Computed values

Crystal, Case, Functional, Magnetization M [Bohr magnetons per atom]
chromium sulfide chloride, "isolated sheet, two monolayers in the same orientation, chlorine above chlorine", DFT (LDA), 1.00